Computed values

saddle point for the gas-phase SiH2I2 + SiH(CH3)3 → SiH3I + SiI(CH3)3 ligand-exchange reaction, singlet pathway; ωB97X-D3(BJ); Si-I distance (forming bond) 2.97 angstrom; Si–I Mayer bond order (forming bond) 0.43
the gas-phase protolysis SiHCl2I + HI → SiCl2I2 + H2; ωB97X-D3(BJ); length of the new silicon–iodine bond in the first reaction product 2.39 angstrom; Mayer bond order of the first product's new silicon–iodine bond 1.23; Hirshfeld atomic charge of silicon in product 1 0.24 e; new H-H bond length (product 2) 0.76 angstrom; MBO of the newly formed H–H bond in the second product 1.00